DFT results

| Compound | System | Method | Remark | Bottleneck energy of the easiest diffusion path through the glass, relative to the most stable site [eV] |
|---|---|---|---|---|
| HfAl2O5 in non-crystalline form | one Kr atom, at one cell's bottleneck, in a ring of 4 Al, 1 Hf and 5 O atoms, centred 1 Å from the nearest atom of the undisturbed glass, closest contact Kr to O 2.55 Å | rev-vdW-DF2 on r2SCAN+rVV10 geometries | not checked against measurements; a learned potential made the glass; bonds of the glass change; one of the path's saddles is unconfirmed, so the barrier may be too low; a lower path may be missing; counted from a lower form of the glass | 3.84 |